Q: What does PBEsol on HSE06 geometries give for a Ga-for-Si substitution complexed with Li at an interstitial site (Ga_Si–Li_i) in α-quartz silicon dioxide [No. 154] (charge -1, spin 1/2, about C1 symmetry, nucleus: O with 1 Si at 1.58 Å, 1 Li at 1.82 Å and 1 Ga at 2.01 Å, 2.01 Å from the atom with the most spin) (remark: this charge is never the stable one)?
A: The isotropic ¹⁷O HFCC is -37.7 MHz, the ¹⁷O anisotropic hfi parameter (A∥ − a)/2 is -1.42 MHz, the CQ(¹⁷O) is -4.11 MHz and the local spin population from Voronoi analysis is 0.014 electrons.

Task: estimate the DD-PBE0 on HSE06 geometries result for Mo on Ga's site in β-Ga2O3 [C2/m] (charge +2, spin 1/2, on the Ga site with 6 O at a mean 2.00 Å, about Cs symmetry, nucleus: Ga with 6 O at 1.91 to 2.11 Å, 3.14 Å from the atom with the most spin, mean of 2 alike).
Answer: CQ(⁶⁹Ga) 16.0 MHz and local spin population from Voronoi analysis 0.011 electrons

Q: What does PBEsol give for bulk diffusion of Pt in Rh (remark: the same calculation in r2SCAN missed its lab check)?
A: The relative stability of substitutional Pt (energy above the lowest-energy Pt state there) is 0.00 eV and the energy difference between the substitutional Pt–vacancy pair on Rh sites and the most stable state of Pt there is 1.93 eV.

Q: What does PBEsol give for cubic rhodium silicide [No. 198] (B20 structure, in shear on (001) along [010], other stresses relaxed)?
A: The τ_true at shear strain γ = 15.8% is 11.1 GPa, the τ_true at shear strain γ = 16.6% is 11.0 GPa and the τ_true at shear strain γ = 17.5% is 10.5 GPa.

Q: What does HSE06 give for a N self-interstitial (N_i) in cubic boron nitride [No. 216] (net spin 2 μB at charge +1 and 1 μB at charge 0) (remark: such barriers missed their lab check, and real ones can be far lower)?
A: The ΔEb for hole capture, q = 0 (classical, from potential energy curves along the configuration coordinate) is 0.57 eV and the Marcus barrier for valence-band hole capture by the 0 charge state is 0.43 eV.

Task: estimate the r2SCAN result for an As-vacancy defect close to the HfO2-on-GaAs(001) interface (GaAs termination: Ga) (1.8 Å into the GaAs from interface 1, the upper cation-terminated (001) face of GaAs against HfO2, at a site bonded to 4 Ga) (remark: one site in one model; one charge is only metastable; the same calculation in HSE06 missed its lab check).
Answer: (+3/+1) charge transition level above the VBM of GaAs -0.15 eV and (+2/+1) charge transition level above the VBM of GaAs -0.42 eV

Q: What does harmonic transition-state theory on rev-vdW-DF2 give for dissociation of adsorbed CHCHCHCHCHCH into 2 adsorbed CHCHCH on Ir(100) (remark: this method missed its lab check on barriers)?
A: The log10 of the forward rate constant in s⁻¹ at 200 °C is 0.5, the log10 of the forward rate constant in s⁻¹ at 300 °C is 2.8, the log10 of the forward rate constant in s⁻¹ at 400 °C is 4.5 and the lg(k_rev/s⁻¹) at 300 °C, site-normalised, unit coverages is -1.3.

Q: What does r2SCAN with semicore states give for an O atom (bonded to 3 In and 1 Ga at 1.87 to 2.47 Å) in amorphous phase of In-Ga-Zn-O with 5:1:3 cation stoichiometry (defect-free, quenched sample 6) (remark: such values missed their lab check; a learned potential made the glass)?
A: The ¹⁷O quadrupolar coupling constant C_Q is -2.64 MHz.

Q: What does PBEsol on rescaled r2SCAN geometries give for the Ga_Si–O_Ni pair with O off-center in orthorhombic nickel monosilicide [No. 62] (MnP type structure, 96-site supercell) (remark: not checked against measurements; may include binding to the vacancy beside O)?
A: The binding energy (most stable structure identified, positive for attraction and negative for repulsion) is 0.183 eV.

Q: What does r2SCAN give for an O atom (bonded to 3 In; 3.80 Å from the defect) at an O vacancy holding one H (charge +1; as H on metal; the missing O was bonded to 1 In, 1 Ga and 1 Zn; nearest metals Ga at 1.8 Å, Zn at 2.0 Å, In at 2.2 Å, In at 3.3 Å and In at 3.7 Å) in amorphous phase of In-Ga-Zn-O with 10:1:1 cation stoichiometry (remark: such values missed their lab check; a learned potential made the glass; the structure isn't a minimum in HSE06)?
A: The ¹⁷O quadrupolar coupling constant C_Q is 4.38 MHz and the electric field gradient asymmetry parameter is 0.29.

Q: What does ωB97M-V/SMD//B3LYP-D4 with no outer waters give for aqueous [Ca(C6H5O7)(OH)(H2O)3]²⁻ (distorted capped trigonal prismatic, singlet, ligand bound by 1 alcohol OH and 2 carboxyl O, protonated at coordinated alcohol O; ligand, in any protonation state: citrate)?
A: The IAO-derived charge on the calcium atom is 1.76 e, the IAO group charge of cit is -2.87 e, the average H2O ligand charge (IAO) is -0.05 e, the net IAO charge on coordinated hydroxide is -0.73 e and the maximum hydrogen IAO charge is 0.428 e.

Q: What does harmonic transition-state theory on r2SCAN+rVV10//rev-vdW-DF2 give for CH3CH2I* → C2H5* + I* on Ru(0001) with 3.1 Me-amd per nm² (1.59 nm² cell, Me-amd: N,N'-dimethylacetamidinate) (remark: the same calculation in rev-vdW-DF2 missed its lab check on clean surfaces' barriers)?
A: The log10 of the forward rate constant in s⁻¹ at 200 °C is 9.4, the log10 of the forward rate constant in s⁻¹ at 300 °C is 10.0, the log10 of the forward rate constant in s⁻¹ at 400 °C is 10.3 and the lg(k_rev/s⁻¹) at 300 °C, site-normalised, unit coverages is -0.6.

Q: What does optB88-vdW//rev-vdW-DF2 give for C2H6 adsorbed on the Al/Ru-terminated RuAl(110) surface (remark: the same calculation in rev-vdW-DF2 missed its lab check on binding energies)?
A: The free energy of adsorption with harmonic vibrational contributions at 200 °C and 10 Pa is 0.62 eV, the free energy of adsorption with harmonic vibrational contributions at 300 °C and 10 Pa is 0.82 eV and the free energy of adsorption with harmonic vibrational contributions at 400 °C and 10 Pa is 1.03 eV.

Q: What does ωB97X-D3(BJ) give for the reactant complex of the gas-phase abstraction Sc(acac)3 + CH3 → Sc(CH3C(O)CHC(CH2)O)(acac)2 + CH4 (doublet; acac: acetylacetonate)?
A: The ΔS(298 K, 1 bar) relative to separated reactants is -97.1 J/(mol K), the q_Hirshfeld (first reactant fragment) is 0.00 e and the fragment spin population of reactant 1 is 0.03.

Task: estimate the RPBE ΔSCF on r2SCAN+rVV10 geometries result for a Ru atom (in C8H10O2Ru; bonded to 6 C, and to O of the surface) of the adsorbed product of the step Ru(dmbd)(CO)3 → Ru(dmbd)(CO)2* + CO* (dmbd = 2,3-dimethylbutadiene) on Pt(111)-(2×2) with 0.25 ML of O in fcc sites (coverage 0.94 per nm²) (remark: not checked against measurements; the program warned about the relaxation's electronic state; the product may have lower forms; less sure for a transition metal in a compound).
Answer: core-level Ru 3d5/2 binding-energy shift (relative to Ru bonded to 7 C in gaseous Ru(dmbd)(CO)3, after adding the adsorbate-free surface's work function) -1.13 eV

Task: estimate the r2SCAN result for diffusion of interstitial Sb in m-zirconium dioxide (path: the lowest for long-range travel within one plane, charge -1) (remark: not checked against measurements).
Answer: migration barrier 1.67 eV